LiTaO2 (space group P-6m2, hexagonal) by WC (remark: doubtful: it includes the strain energy of another functional's geometry) → relative energy E_rel (reference: P63/mmc ordering) 616.9 meV/atom
Fe3Cu (space group Pmm2, orthorhombic) by LDA (remark: doubtful) → relative energy E_rel (reference: P63/mmc ordering) 2.809 meV/atom
FeWP2 (space group P-6m2) by LDA (remark: doubtful: it includes the strain energy of another functional's geometry) → relative energy E_rel (reference: P63/mmc ordering) 54.12 meV/atom